1. C<sub>4</sub>H<sub>4</sub>S<sub>2</sub> (P2<sub>1</sub>, No. 4): rVV10 cell volume per atom 14 Å³ per atom
2. BaAlSiF (P4/nmm): HSE06 hybrid DFT (remark: doubtful: it includes the strain energy of another functional's geometry) formation energy per atom -1.7 eV per atom
3. Ni<sub>6</sub>Pd<sub>2</sub>SbSn<sub>3</sub> (Pmm2, No. 25): vdW-DF-cx calculated electronic band gap 0.0 eV
4. C<sub>8</sub>H<sub>8</sub>I<sub>4</sub> (P2<sub>1</sub>/c, No. 14): PBEsol+D3 m<sub>h</sub>* (harmonic average over directions) 1.433 mₑ